Calculations on the (110) surface of Sr2ZnPAs (Cmc21) (16.3 Å film) with HSE yield a specific surface energy of 0.90 J m⁻².
Calculations on a (110)-oriented Se4V3 surface (C2/m, no. 12) (6.4 Å film) with GGA-PBEsol (remark: not the ground state) yield a specific surface energy of 0.93 J m⁻².
Calculations on a (110)-oriented L21 Cu2GaSc surface (6.5 Å film) with HISS (remark: doubtful: it includes the strain energy of another functional's geometry) yield a specific surface energy of 1.51 J m⁻².
With MACE-MPA-0 (machine-learned potential), we obtain for a (001)-oriented Au3Pd4Ta2 surface (C2/m, no. 12) (16.3 Å film) a specific surface energy of 1.34 J m⁻².